zincblende BN, Hf atom occupying a B lattice site (Hf_B), in the q = +1 charge state / PBEsol (remark: from a small supercell, whose images affect the defect strongly) / d_Hf–N (4 nearest N): 1.89 angstrom / force constant k of the Hf–N stretch (4 nearest N atoms): 31.9 eV/Å²